First-principles data

When the band of the rock of CH3 bonded to C (mixed with the twist of CH2 bonded to C and Zn; wag of CH2 bonded to C and Zn; the 4th highest in wavenumber of 4 such; 2 modes per cell) at the reacting site after the step ZnEt2 → ZnEt* + Et* on clean Ru(0001) surface (1.0 nm² surface cell) is calculated with rev-vdW-DF2 (remark: not checked against measurements; the product may have lower forms), the absolute IR intensity A per cell (E-field perpendicular to the surface) is 0.6 km/mol.

We ran GGA-PBEsol on the band of the bend of CH bonded to two C (mixed with the motion of the slab's own bonds; the 8th highest in wavenumber of 8 such; one mode per cell) at the reacting site after the step O-H* + SiPh(OMe)3 → O-SiPh(OMe)2* + MeOH on hydroxylated α-cristobalite SiO₂(101) (single silanols, 4.9 OH/nm²) (1.6 nm² surface cell) (remark: not checked against measurements; another conformer than in r2SCAN+rVV10; the product may have lower forms; less sure, as it couples to atoms that were held) and found that its absolute IR intensity A per cell (E-field perpendicular to the surface) is 0.8 km/mol.

We ran rev-vdW-DF2 on the band of the bend of CH bonded to two C and Pt (mixed with the rock of CH3 bonded to Pt; the 6th highest in wavenumber of 6 such; 3 modes per cell) at the reacting site after the step Pt(MeCp)Me3 → C9H15Pt* + H* (Pt(MeCp)Me3 dissociates at a C-H bond of the ring's methyl) on Ir(111) with a (2×2) O adlayer at quarter-monolayer coverage in fcc hollows (1.0 nm² surface cell) (remark: not checked against measurements; the product may have lower forms) and found that its absolute IR intensity A per cell (E-field perpendicular to the surface) is 6.7 km/mol.

When the band of the bend of OH bonded to Hf and Si (2 modes per cell) at the reacting site after the step O-H* + HfCl4 → O-HfCl3* + HCl on OH-terminated Si(111) (one OH per surface Si atom) (1.2 nm² surface cell) is calculated with rev-vdW-DF2 (remark: not checked against measurements; an idealized termination; the product may have lower forms), the absolute IR intensity A per cell (E-field perpendicular to the surface) is 130 km/mol.

When the band of the Hf-Cl stretch of Cl bonded to Hf (mixed with the Zn-S stretch of SH bonded to Hf and Zn; one mode per cell) at the reacting site after the step S-H* + HfCl4 → S-HfCl3* + HCl on zincblende ZnS(110) surface with one H₂S adsorbed per surface Zn atom and 1/3 of the molecules dissociated to SH + H (1.2 nm² surface cell) is calculated with GGA-PBEsol (remark: not checked against measurements; the product may have lower forms; rough, from few k-points), the IR intensity per cell summed over both in-plane directions is 100 km/mol.

When the band of the scissor of NH2 bonded to Hf (mixed with the scissor of NH2 bonded to Si; one mode per cell) at the reacting site before the step N-Hf(NH2)(NMe2)2* + NH3 → N-Hf(NH2)2(NMe2)* + HNMe2 (earlier: Hf(NMe2)4 binds at N-H and loses NMe2 as HNMe2, then NH3 replaces the grafted group's NMe2 with NH2, releasing HNMe2) on β-Si₃N₄(0001) surface terminated with 6.0 NH₂ and 6.0 NH per nm² (1.5 nm² surface cell) is calculated with GGA-PBEsol (remark: not checked against measurements; rough, from few k-points), the IR intensity per cell summed over both in-plane directions is 25 km/mol.

We ran r2SCAN+rVV10 on the band of the Hf-O stretch of O bonded to three Hf and Mo (mixed with the Mo-O stretch of O bonded to three Hf and Mo; one mode per cell) at the reacting site after the step MoCl5 → MoCl4* + Cl* on HfO₂(-111) (monoclinic, clean surface) (1.3 nm² surface cell) (remark: not checked against measurements; the product may have lower forms; less sure, as it couples to atoms that were held) and found that its absolute IR intensity A per cell (E-field perpendicular to the surface) is 47 km/mol.

We ran GGA-PBEsol on the band of the bend of OH bonded to Hf and In (the higher in wavenumber of 2 such; one mode per cell) at the reacting site before the step O-HfCl3* + H2O → O-HfCl2(OH)* + HCl (earlier: HfCl4 binds at O-H and loses Cl as HCl) on amorphous InGaZnO₄ surface model (OH coverage = 6.9 nm⁻²) (1.2 nm² surface cell) (remark: not checked against measurements; one small patch, and a learned potential made the glass; other bonds also changed, which the equation doesn't show; rough, from few k-points) and found that its IR intensity per cell summed over both in-plane directions is 100 km/mol.

We ran GGA-PBEsol on the band of the bend of OH bonded to Hf and Zr (mixed with the bend of OH bonded to Zr; the 3rd highest in wavenumber of 3 such; one mode per cell) at the reacting site after the step O-HfCl3* + H2O → O-HfCl2(OH)* + HCl (earlier: HfCl4 binds at O-H and loses Cl as HCl) on ZrO₂(-111) (monoclinic, hydroxylated, 4.5 bridging OH/nm²) (1.3 nm² surface cell) (remark: not checked against measurements; the product may have lower forms; rough, from few k-points) and found that its IR intensity per cell summed over both in-plane directions is 110 km/mol.

We ran GGA-PBEsol on the band of the N-H stretch of weakly hydrogen-bonded NH bonded to Al and Hf (one mode per cell) at the reacting site before the step N-H* + N-Hf(NH2)3* → (N)2Hf(NH2)2* + NH3 (earlier: HfCl4 binds at N-H and loses Cl as HCl, then NH3 replaces the grafted group's Cl with NH2, releasing HCl (three times)) on AlN(10-10), with one NH2 on each top Al and one H on each top N (0.9 nm² cell) (remark: not checked against measurements; another conformer than in r2SCAN+rVV10; rough, from few k-points) and found that its IR intensity per cell summed over both in-plane directions is 300 km/mol.

When the band of the symmetric Si-C stretch of CH3 bonded to Si (one mode per cell) at the reacting site before the step O-SiMe3* + AlMe3 → O-AlMe2* + SiMe4 (earlier: SiMe3(NMe2) binds at O-H and loses NMe2 as HNMe2) on surface-hydroxylated α-Al₂O₃(0001) with bridge-bonded OH at an areal density of 15.3 nm⁻² (1.4 nm² surface cell) is calculated with r2SCAN+rVV10 (remark: not checked against measurements), the absolute IR intensity A per cell (E-field perpendicular to the surface) is 9.9 km/mol.

When the band of the bend of CH bonded to three C (mixed with the motion of the slab's own bonds; 10 modes per cell) at the reacting site before the step C-H* + Hf(NMe2)4 → C-Hf(NMe2)3* + HNMe2 on diamond C(111):H surface (one H per top-layer C) (0.9 nm² surface cell) is calculated with GGA-PBEsol (remark: not checked against measurements), the absolute IR intensity A per cell (E-field perpendicular to the surface) is 0.0 km/mol.